Task: estimate the GFN1-xTB (tight binding) result for orthorhombic Al3InP3Sb (No. 38) (remark: without LO-TO splitting).
Answer: highest optical phonon frequency at Γ 386 cm-1

Q: What does GAM give for rhombohedral Hg5Se2Te3 (No. 160) (remark: without LO-TO splitting)?
A: The highest optical phonon frequency at Γ is 141 cm-1.